Calculated properties

H2* → 2 H* on Cl-precovered Ru(0001) (6.9 Cl/nm²), supercell area of 1.02 nm² by harmonic transition-state theory on rev-vdW-DF2 (remark: this method missed its lab check on clean surfaces' barriers; any barrier to entering the layer is left out) → decadic logarithm of the reactive sticking coefficient at 300 °C in the absence of blocking by the layer -1.8
the reaction Al(N(CH3)2)3* → Al(N(CH3)2)2* + N(CH3)2* on Al/Ni-terminated NiAl(110) precovered with 3.0 (Cp) per nm², 1.64 nm² cell by harmonic transition-state theory on RPBE//rev-vdW-DF2 (remark: the layer rearranges into a higher form than its reference, and a lower one may exist; may be too fast, as any rise to the separated fragments isn't counted) → decadic logarithm of the reactive sticking coefficient at 300 °C in the absence of blocking by the layer -29.1
the reaction Rh(C2H4)2(acac)* → Rh(CH3C(O)CHC(CH2)O)(C2H4)2* + H* on Rh(211) precovered with 1.7 acac per nm², 1.78 nm² cell, acac: acetylacetonate by harmonic transition-state theory on r2SCAN+rVV10//rev-vdW-DF2 (remark: the same calculation in rev-vdW-DF2 missed its lab check on clean surfaces' barriers; any barrier to entering the layer is left out; the slab's lower magnetic state isn't used; may be too fast, as any rise to the separated fragments isn't counted) → decadic logarithm of the reactive sticking coefficient at 300 °C in the absence of blocking by the layer 0.0
dissociation of adsorbed Al(CH3)3 into adsorbed Al(CH3)2 and CH3 on Al-terminated Al3Ti(110) with 17.9 preadsorbed Ti atoms per nm², supercell area of 1.4 nm² by harmonic transition-state theory on rev-vdW-DF2 (remark: this method missed its lab check on clean surfaces' barriers; the surface itself rearranges; the program warned about an electronic state; no saddle was found on the path) → log10 of the reaction probability per incident gas molecule at 300 °C 0.0
Mo(C6H6)2(ads) → Mo(C6H6)(ads) + C6H6(ads) on O-covered Mo(110), initial O coverage 4.6 atoms nm⁻², supercell area of 1.75 nm² by harmonic transition-state theory on RPBE//rev-vdW-DF2 (remark: the path may rise further; any barrier to entering the layer is left out; only an estimate, as no saddle converged; may be too fast, as any rise to the separated fragments isn't counted) → decadic logarithm of the reactive sticking coefficient at 300 °C in the absence of blocking by the layer -11.2
bond scission in AlH(CH3)2* forming Al(CH3)2* + H* on Al-terminated θ-CuAl2(001) after preadsorption of 6.8 I atoms nm⁻², supercell area of 1.46 nm² by harmonic transition-state theory on rev-vdW-DF2 (remark: this method missed its lab check on clean surfaces' barriers; the surface itself rearranges; the layer rearranges into a higher form than its reference, and a lower one may exist; any barrier to entering the layer is left out) → decadic logarithm of the reactive sticking coefficient at 300 °C in the absence of blocking by the layer -2.2
reaction Ir(EtCp)(chd)* → Ir(chd)* + (EtCp)* on Ir(111) precovered with 5.6 CO per nm², 1.61 nm² cell, chd: 1,3-cyclohexadiene by harmonic transition-state theory on rev-vdW-DF2 (remark: this method missed its lab check on clean surfaces' barriers; any barrier to entering the layer is left out; DFT didn't follow the whole path; the saddle is mainly another motion than the bond's breaking; may be too fast, as any rise to the separated fragments isn't counted) → decadic logarithm of the reactive sticking coefficient at 300 °C in the absence of blocking by the layer -1.4
the reaction SiH2Cl2* → SiHCl2* + H* on Ni/Si-terminated NiSi(111) precovered with 8.6 CO per nm², 1.16 nm² cell by harmonic transition-state theory on RPBE//rev-vdW-DF2 (remark: the barrier may be too high, as the path starts above the reactants' lowest state) → decadic logarithm of the reactive sticking coefficient at 300 °C in the absence of blocking by the layer -25.1
SiCl2(a) → SiCl(a) + Cl(a) on Si-terminated Mo3Si(110) predosed to a coverage of 14.8 F atoms/nm², supercell area of 1.35 nm² by harmonic transition-state theory on RPBE//rev-vdW-DF2 (remark: the layer has a lower arrangement that the search missed; the barrier may be too high, as the path starts above the reactants' lowest state; the surface itself rearranges; counts from the reactant's rearranged layer; the top may be too high, as its layer is in a higher form than the reactant's; may include a further rebuilding of the surface; any barrier to entering the layer is left out; only an estimate, as no saddle converged) → decadic logarithm of the reactive sticking coefficient at 300 °C in the absence of blocking by the layer -17.7
reaction Ru(dmbd)(CO)3* → Ru(CO)3* + dmbd* on Al-terminated RuAl(100) precovered with 14.9 Al per nm², 1.61 nm² cell, dmbd: 2,3-dimethylbutadiene by harmonic transition-state theory on r2SCAN+rVV10//rev-vdW-DF2 (remark: the same calculation in rev-vdW-DF2 missed its lab check on clean surfaces' barriers; the barrier may be far too high, as the path may not begin at the reactant's lowest pose; the layer is metastable; only an estimate, as no saddle converged; may be too fast, as any rise to the separated fragments isn't counted; further bonds break past the saddle) → log10 of the reaction probability per incident gas molecule at 300 °C 0.0
the reaction Ni(CO)4* → Ni(CO)3* + CO* on Si-terminated NiSi2(111) precovered with 5.2 CH3 per nm², 1.15 nm² cell by harmonic transition-state theory on RPBE//rev-vdW-DF2 (remark: any barrier to entering the layer is left out; may be too fast, as any rise to the separated fragments isn't counted) → decadic logarithm of the reactive sticking coefficient at 300 °C in the absence of blocking by the layer -21.8
the reaction Ti(N(CH3)2)2Cl2* → Ti(N(CH3)2)2Cl* + Cl* on Al-terminated γ-TiAl(110) precovered with 5.8 C2H5 per nm², 1.37 nm² cell by harmonic transition-state theory on rev-vdW-DF2 (remark: this method missed its lab check on clean surfaces' barriers; the barrier may be too high, as the path starts above the reactants' lowest state; the surface itself rearranges; the program warned about an electronic state; the layer rearranges into a higher form than its reference, and a lower one may exist; may include a further rebuilding of the surface; may be too fast, as any rise to the separated fragments isn't counted) → decadic logarithm of the reactive sticking coefficient at 300 °C in the absence of blocking by the layer -12.7